## VSnS₄ (space group P2₁/c), neutral sulfur-on-vanadium antisite, 24-atom supercell
PBEsol+DMFT results
max. long-lived d moment (PM state): 1.331 μB
largest instantaneous d-electron local moment: 2.134 μB

## Sc₅HfN₆ (space group C2/m)
PET-OMat-S (machine-learned potential) results
formation enthalpy: -2.0 eV/atom

## Cs₂CaCd₂S₄ (space group C2/m), neutral missing sulfur atom (3-fold site), 36-atom supercell, elemental reference states
r²SCAN+rVV10 results
defect formation energy: 2.9 eV

## Ti₄ZnN₂ (space group Cmcm), neutral missing titanium atom (3-fold site), 42-atom supercell, elemental reference states
SCAN+rVV10 results
remark: doubtful: it includes the strain energy of another functional's geometry
defect formation energy: 3.4 eV